First-principles data

r²SCAN + harmonic transition-state theory gives a Si dangling-bond trap with three C back-bonds near the nitridated SiO₂/4H-SiC interface on the polar faces (0.7 Å into the 4H-SiC from interface 1, the Si face, (0001), of 4H-SiC against nitrided SiO2, total charge 0, reaction: Si• + H2O → Si-OH + H) (remark: one path at one site in one model; the bonds that change differ from those named; only H's modes are counted; no tunnelling; not checked against measurements) a kinetic isotope effect on the forward rate, hydrogen over deuterium (at 125 °C) of 6.4, a kinetic isotope effect on the forward rate, hydrogen over deuterium (at 400 °C) of 2.9, a kinetic isotope effect on the reverse rate, hydrogen over deuterium (at 125 °C) of 1.2 and a kinetic isotope effect on the reverse rate, hydrogen over deuterium (at 400 °C) of 1.3.
r²SCAN + harmonic transition-state theory gives V_O defect in the interface region of a-Al₂O₃ on a-InGa₃Zn₂O₈ (0.3 Å into the amorphous InGa3Zn2O8 from interface 1, total charge +2, reaction: H in the O vacancy + H on a nearby anion → the vacancy + H2) (remark: one path at one site in one model; only H's modes are counted; no tunnelling; not checked against measurements) a kinetic isotope effect on the forward rate, hydrogen over deuterium (at 125 °C) of 4.6, a kinetic isotope effect on the forward rate, hydrogen over deuterium (at 400 °C) of 2.7, a kinetic isotope effect on the reverse rate, hydrogen over deuterium (at 125 °C) of 2.3 and a kinetic isotope effect on the reverse rate, hydrogen over deuterium (at 400 °C) of 2.1.
r²SCAN + harmonic transition-state theory gives an O_3≡Si• defect near the SiO₂/Si(001) interface (model 4) (3.3 Å into the amorphous SiO2 from interface 1, total charge 0, reaction: Si• + H2 → Si-H + H) (remark: one path at one site in one model; only H's modes are counted; no tunnelling; the same calculation in HSE06 missed its lab check) a kinetic isotope effect on the forward rate, hydrogen over deuterium (at 125 °C) of 4.6 and a kinetic isotope effect on the forward rate, hydrogen over deuterium (at 400 °C) of 2.9.